Simulation summary

formula & system & method & remark & result \\
\hline
gaseous HfMe(NMe2) & name: (dimethylamido)(methyl)hafnium & PBE0-D3(BJ)//ωB97X-D3(BJ) & not checked against measurements; more diffuse functions might bind the anion more & vertical detachment energy of the anion 0.30 eV \\
pristine Ag(111) & ordered monolayer of the phosphonic acid C8H19O3P (R-PO(OH)2 → RPO3H* + ½ H2, R = octyl), Γ = 3.47 molecules nm⁻², 1/cell & optB88-vdW on rev-vdW-DF2 geometries & not checked against measurements & per-molecule reaction energy ΔE$_r$ (from the uncoated surface and gaseous reactant, ΔE$_r$ < 0 favorable) -2.05 eV \\